CaNi5Se6 (space group C2/m) by r2SCAN -> density 6.493 g/cm³, mean distance to the nearest neighbour 2.415 Å, lattice constant a 6.985 Å, lattice constant b 10.14 Å, lattice constant c 6.365 Å, β of the conventional cell 113.6 °
MnFeZn4 (space group Immm) by r2SCAN -> density 7.567 g/cm³, mean distance to the nearest neighbour 2.507 Å, lattice constant a 4.163 Å, lattice constant b 5.337 Å, lattice constant c 7.355 Å, mean distance from the Fe site to its 14 nearest neighbours 2.753 Å
InGa3Tl4Se8 (space group P3m1) by HSE06+D3 -> density 6.438 g/cm³, mean distance to the nearest neighbour 2.600 Å, lattice constant a 3.963 Å, lattice constant c 33.63 Å, mean distance from the Tl site to its 4 nearest neighbours 2.670 Å
Ga6As3Sb2Bi (space group C2/m) by r2SCAN -> density 6.985 g/cm³, mean distance to the nearest neighbour 2.703 Å, lattice constant a 17.57 Å, lattice constant b 3.856 Å, lattice constant c 8.062 Å, β of the conventional cell 107.5 °
TlSeS (space group P21/c) by HSE06 -> density 5.852 g/cm³, mean distance to the nearest neighbour 2.472 Å, lattice constant a 5.283 Å, lattice constant b 9.605 Å, lattice constant c 7.055 Å, β of the conventional cell 90.15 °
Cu2In3Si2 (space group C2/m) by r2SCAN -> density 6.629 g/cm³, mean distance to the nearest neighbour 2.555 Å, lattice constant a 13.41 Å, lattice constant b 2.871 Å, lattice constant c 6.879 Å, β of the conventional cell 93.49 °
PbZnOTe (space group P63mc) by PBEsol -> density 7.633 g/cm³, mean distance to the nearest neighbour 2.230 Å, lattice constant a 4.105 Å, lattice constant c 12.40 Å, mean distance from the Pb site to its 3 nearest neighbours 2.467 Å
SrCrS2 (space group P4/nmm) by PBEsol -> density 3.930 g/cm³, mean distance to the nearest neighbour 2.481 Å, lattice constant a 4.441 Å, lattice constant c 8.731 Å, mean distance from the Sr site to its 14 nearest neighbours 3.424 Å